* Sr-doped, O-deficient Pca2_1 HfO₂ with Sr on 3.12% of cation sites and O vacancies on 1.56% (charge-compensating) plus 3.12% (uncompensated) of the O sites, 0 GPa, Hf₃₁SrO₆₁ quasirandom supercell, single configuration: r²SCAN+rVV10 mean Born dynamical charge of Sr 2.78 e, mean Born dynamical charge of Hf 5.08 e, mean Born dynamical charge of O -2.63 e